DFT results

Compound & Symmetry & System & Method & Result \\
\hline
BaMgO8P2Rb2 & P-3m1, trigonal & - & SevenNet-0+D3(BJ) (machine-learned potential) & formation enthalpy -2.64 eV atom⁻¹ \\
MoSe4W & - & free-standing 2D crystal, uniaxial strain of +2.4% parallel to the shortest primitive vector & PBEsol & CBM depth below vacuum 3.81 eV \\